We ran HSE06@PBE on a freestanding sheet of monoclinic ordered W0.5Mo0.5S2 (space group C2/m) (2 layers) and found that its electron affinity χ is 3.8 eV.
When tetragonal AlBP2 (space group P-4m2) is calculated with PET-OMat-S (machine-learned potential), the cell volume per atom is 16 Å^3/atom.